First-principles data

We ran r²SCAN on the chlorine-on-oxygen substitutional defect in amorphous indium-gallium-zinc oxide (In:Ga:Zn molar ratio of 2:1:1) (in place of an O atom that was bonded to two Zn (1.99, 2.02 Å) and two In (2.15, 2.17 Å)) (remark: a learned potential made the glass; not checked against measurements; one site in one model; in a larger cell the conduction band may take its electrons; includes a lasting rearrangement of the glass) and found that its transition level below conduction band (+1/-1) is -0.56 eV.

We ran HSE06+rVV10 on r²SCAN+rVV10 geometries on a single Sr adatom on free-standing monolayer h-BN containing a B monovacancy with its 3 edge atoms substituted by O (adsorption site, 71-atom periodic sheet) and found that its highest filled level relative to the vacuum (on the atom's side) is -3.10 eV and its lowest empty level relative to the vacuum (on the atom's side) is -1.81 eV.

We ran LDA on tetragonal (P42/nmc) Hf0.5Zr0.5O2 doped with La on 6.25% of the cation sites, with compensating vacancies on 1.56% and uncompensated vacancies on 1.56% of the O sites (zero external stress, random alloy modelled by one Hf15Zr15La2O62 SQS) (remark: the same calculation in r2SCAN+rVV10 missed its lab check; the tetragonal cell is distorted, and is tetragonal only on average; the cell is held, and may deform if free; linear only in small fields; functionals disagree widely) and found that its mean static permittivity (at fixed strain) is 37.6, its lowest principal static permittivity (at fixed strain) is 24.7, its middle principal static permittivity (at fixed strain) is 40.0 and its highest principal static permittivity (at fixed strain) is 48.0.

We ran HSE06 on the point defect Sn_Ti in anatase (titania) (charge +1, spin 1/2, about C2v symmetry, nucleus: O with 3 Ti at 1.92 to 1.99 Å, 2.71 Å from the atom with the most spin, mean of 4 alike) and found that its principal ¹⁷O hyperfine value (smallest in size) is -1.84 MHz, its principal ¹⁷O hyperfine value (middle in size) is -1.97 MHz, its principal ¹⁷O hyperfine value (largest in size) is -23.1 MHz and its core-polarization part of the isotropic ¹⁷O hyperfine coupling is 5.88 MHz.

When the etch step (*N)2(*NH)SiF + HF(g) + H2O(g) → (*N)(*NH)SiF2 + *NH + H2O(g) (HF breaking the Si-N back bond (to *N), with H2O as the proton's relay) on β-Si3N4(0001) terminated with 6.0 NH2/nm² and 6.0 NH/nm² (1.50 nm^2 surface supercell) is calculated with r²SCAN+rVV10, the length of the new Si-F bond in the product is 1.60 Å and the length of the new N-H bond in the product is 1.01 Å.

When a 4-layer stack of BN in Ab Ca Ac Cb stacking (stacking written from the bottom layer up, anion sites capitalized) is calculated with rev-vdW-DF2 (remark: not checked against measurements), the lattice constant (fixed at the lone layer's) is 2.509 Å, the interlayer binding energy (per interface) is 21.11 meV/Å², the electrostatic potential step (vacuum above minus below) is 0.0 mV and the out-of-plane 2D polarization (positive upward) is 0.000 pC/m.

We ran B2GP-PLYP-D3(BJ)//ωB97X-D3(BJ) on the gas-phase dissociative electron attachment e⁻ + La(iPrCp) → La + iPrCp⁻ (remark: not checked against measurements; a ground state's spin is unsure; spin-contaminated; an atom's spin-orbit lowering may be too small) and found that its thermochemical threshold energy at 0 K is 2.48 eV.

We ran HSE06 on the chlorine-on-oxygen substitutional defect in amorphous indium-gallium-zinc oxide (In:Ga:Zn molar ratio of 1:1:2) (remark: a learned potential made the glass; not checked against measurements; the sites that gave a value needn't be typical) and found that its standard deviation over sites of the reaction energy of filling the O vacancy (from ½Cl2, charge 0 when empty and +1 when filled, Fermi level at the conduction band minimum) is 0.24 eV.

We ran HSE06 on an O vacancy near the interface of amorphous HfO2 on amorphous InGaZnO4 (1.5 Å into the amorphous HfO2 from interface 2, total charge 0, reaction: the O vacancy + H2 → 2 H on its cations) (remark: one path at one site in one model; not checked against measurements) and found that its energy of the transition state relative to the neutral site alone and H2 in the gas is 1.32 eV and its energy of the final state relative to the neutral site alone and H2 in the gas is 0.22 eV.

When gaseous Mo(CO)2 (name: dicarbonylmolybdenum) is calculated with B2GP-PLYP-D3(BJ)//ωB97X-D3(BJ) (remark: a ground state's spin is unsure), the vertical ionization energy is 7.62 eV.

When the reaction MoO(OH)Cl2* + H* → MoOCl2* + H2O* on Mo(321) is calculated with r²SCAN+rVV10//rev-vdW-DF2 (remark: this method puts whole depositions too far uphill), the reaction energy (each species adsorbed separately) is 1.45 eV.

We ran r²SCAN+rVV10 on Sn_S point defect in unsupported puckered 2D SnS (remark: a further charge may be stable) and found that its most stable charge with Fermi level in mid gap is 0.00 e.

When the coincidence interface of Ru(0001) with N-terminated WC-type TaN(0001) (near-coincidence 16:13 cell, rotated through 13.9°, TaN layer under 2.2% and 2.2% in-plane strain) is calculated with PBEsol (remark: not checked against measurements; an idealized interface; its electronic or magnetic state is unsure), the work of cleaving inside the Ru, leaving its interfacial layer attached is 6.33 J/m².

When the reaction [CH3O3S]* + Ru(tmm)(CO)3 → [CH3O3S]Ru(tmm)(CO)2* + CO (Ru(tmm)(CO)3 = tricarbonyl(trimethylenemethane)ruthenium) at a full inhibitor layer of methanesulfonic acid (bound by MeSO3H + OH* → CH3SO3* + H2O; 3.4 per nm²), less one molecule per cell, on amorphous SiO2 with 4.1×10¹⁴ OH/cm² (simulation cell cross-section 1.45 nm²) is calculated with HSE06-D3(BJ)//r²SCAN+rVV10 (remark: not checked against measurements; one patch of a glass that a learned potential made; the slab has a lower form), the reaction energy (from the separated reactants to the adsorbed products) is 0.77 eV and the reaction energy (from the separated reactants to the separated products) is 1.08 eV.

We ran rev-vdW-DF2//r²SCAN+rVV10 on the reaction Mg(acac)2* + 2 H* (on O) → Mg vacancy holding 2 H + Mg(acac)2(g) at a top Mg atom (originally bonded to 5 O) on MgO (100) surface, no adsorbates (1.41 nm^2 surface supercell) (remark: not checked against measurements; a state may be metastable; crowded by its periodic images) and found that its desorption energy of the etch product is 2.17 eV.

We ran CCSD(T)//ωB97X-D3(BJ) on the gas-phase dissociation SiHMe(OEt) → SiMe(OEt) + H (remark: not checked against measurements) and found that its bond dissociation energy at 0 K is 2.24 eV.